Calculated properties

formula; space group; method; remark; energy of mixing ΔE_mix (reference states: Cd₂Hg₃STe₄ and Zn₂Hg₃STe₄, both in space group R3m) [meV per atom]
Cd₃Hg₆S₂Te₈Zn; Cm, monoclinic; r2SCAN meta-GGA; -; -12.39
CdHg₆S₂Te₈Zn₃; Cm, monoclinic; Stillinger-Weber (force field); doubtful: the cell and its end members may not have kept one structure; -11.21